Compound & System & Method & Remark & Shortest bond length between an O atom of the adsorbate and an La atom of the surface [Å] & Largest O-O bond length change upon adsorption [Å] \\
\hline
O2 on a hydroxylated hexagonal La2O3(0001) slab with 10.0 surface OH per nm² & adsorbed as the whole molecule, 0.83 per square nanometre & r2SCAN+rVV10 & one of several forms of this termination; the surface is metastable, as it has a lower form & 3.19 & 0.005 \\